Task: estimate the TASK result for Sn on Zn's site with added H near the interface of amorphous Al2O3 on amorphous InGaZn4O7 (0.3 Å into the amorphous InGaZn4O7 from interface 1) (remark: one site in one model; a metastable level in HSE06; the glass itself may hold the carrier; its depth differs with its charge; the same calculation in HSE06 missed its lab check).
Answer: transition level above valence band of amorphous InGaZn4O7 (+3/+2) 1.99 eV